Calculated properties

Task: estimate the ωB97X-D3(BJ) result for the gas-phase ligand exchange RhF6 + AlH3 → RhHF5 + AlH2F (remark: a species has a lower, rearranged form).
Answer: d(Rh–H) of the new bond in the first product 1.55 Å, first-product Mayer bond order for the newly created Rh–H bond 0.82 and charge on Rh in the first product from Hirshfeld population analysis 0.92 e

Task: estimate the ωB97X-D3(BJ) result for gaseous RhH(CO)4 (name: tetracarbonylhydridorhodium).
Answer: R_Rh–H 1.575 Å, shortest central atom–ligand distance d(Rh–C) 1.957 Å, longest centre–ligand distance r_max(Rh–C) 1.979 Å, smallest C–Rh–C bond angle 97 degrees, largest angle subtended at Rh by two C atoms 119 degrees and minimum bond angle θ(C–Rh–H) 83 degrees